Computed values

We ran MACE-MPA-0 (machine-learned potential) on Y$_4$AuHg (space group #123) (lattice fixed to that of Y$_4$AuZn) and found that its polycrystalline shear modulus in the Voigt-Reuss-Hill approximation is 23.11 GPa, its Young's modulus E in the Hill approximation is 61.41 GPa, its elastic stiffness coefficient c$_{11}$ is 89.96 GPa, its elastic stiffness coefficient c$_{12}$ is 41.16 GPa, its elastic stiffness coefficient c$_{13}$ is 51.51 GPa and its elastic stiffness coefficient c$_{33}$ is 69.96 GPa.
When C$_2$H$_7$N$_3$S$_2$ (space group #2) is calculated with rVV10, the polycrystalline shear modulus in the Voigt-Reuss-Hill approximation is 10.60 GPa, the Young's modulus E in the Hill approximation is 27.70 GPa and the ν$_H$ is 0.306.
When BaRuPtO$_6$ (space group #163) is calculated with SevenNet-l3i5 (machine-learned potential), the polycrystalline shear modulus in the Voigt-Reuss-Hill approximation is 31.72 GPa, the Young's modulus E in the Hill approximation is 84.60 GPa, the maximum zone-centre vibrational frequency of the computational cell is 598.2 1/cm, the energy relative to the P312 ordering is -0.166 meV atom⁻¹, the ν$_H$ is 0.334 and the longitudinal sound velocity v$_l$ (polycrystalline) is 4.489 km s⁻¹.
When Rh$_3$GaC (space group #221) is calculated with MACE-MPA-0 (machine-learned potential), the polycrystalline shear modulus in the Voigt-Reuss-Hill approximation is 72.03 GPa, the Young's modulus E in the Hill approximation is 193.7 GPa, the elastic stiffness coefficient c$_{11}$ is 343.9 GPa, the elastic stiffness coefficient c$_{12}$ is 139.6 GPa, the elastic stiffness coefficient c$_{44}$ is 56.85 GPa and the ν$_H$ is 0.345.
When CBrN (space group R3m) is calculated with PET-MAD-S 1.6+D3(BJ) (machine-learned potential), the polycrystalline shear modulus in the Voigt-Reuss-Hill approximation is 5.82 GPa, the Young's modulus E in the Hill approximation is 15.04 GPa, the elastic stiffness coefficient c$_{11}$ is 12.46 GPa, the elastic stiffness coefficient c$_{12}$ is 5.74 GPa, the elastic stiffness coefficient c$_{13}$ is 1.04 GPa and the elastic stiffness coefficient c$_{33}$ is 99.21 GPa.
We ran SevenNet-0 (machine-learned potential) on Ag$_2$HgGeSe$_4$ (space group #31) and found that its polycrystalline shear modulus in the Voigt-Reuss-Hill approximation is 8.38 GPa, its Young's modulus E in the Hill approximation is 23.56 GPa, its ν$_H$ is 0.406, its longitudinal sound velocity v$_l$ (polycrystalline) is 2.959 km s⁻¹, its v$_t$ (polycrystal) is 1.178 km s⁻¹ and its Debye temperature derived from elastic moduli is 131.4 K.
When PbGeAs$_2$O$_8$ (space group #12) (lattice fixed to that of BaGeAs$_2$O$_8$) is calculated with r²SCAN, the polycrystalline shear modulus in the Voigt-Reuss-Hill approximation is 39.32 GPa, the Young's modulus E in the Hill approximation is 96.81 GPa, the ν$_H$ is 0.231, the longitudinal sound velocity v$_l$ (polycrystalline) is 4.521 km s⁻¹ and the v$_t$ (polycrystal) is 2.674 km s⁻¹.
We ran MACE-MPA-0 (machine-learned potential) on Sc$_2$Zr$_2$Se$_3$S$_3$ (space group #6) and found that its polycrystalline shear modulus in the Voigt-Reuss-Hill approximation is 33.06 GPa, its Young's modulus E in the Hill approximation is 75.21 GPa, its ν$_H$ is 0.137, its longitudinal sound velocity v$_l$ (polycrystalline) is 4.248 km s⁻¹, its v$_t$ (polycrystal) is 2.754 km s⁻¹ and its Debye temperature derived from elastic moduli is 316.0 K.